DFT results

Within DFT-PBEsol, Ge(C) (site 3 of 3) in orthorhombic C5Y4 (#55) (on 1 of 20 sublattice sites) is found to have a D(E) averaged from about 0.4 eV below to about 0.4 eV above E_F of 0.323 states/eV per atom.